DFT results

1. wurtzite AlN (P63mc, no. 186), Sc_Al–H_i pair, charge 0, spin 1/2, about Cs symmetry, nucleus: Al with 4 N at 1.87 to 1.89 Å, 3.98 Å from the atom with the most spin: r2SCAN on HSE06 geometries (remark: this charge is never the stable one) ²⁷Al quadrupolar coupling constant 1.44 MHz, net unpaired spin inside the atomic Voronoi polyhedron 0.011 electrons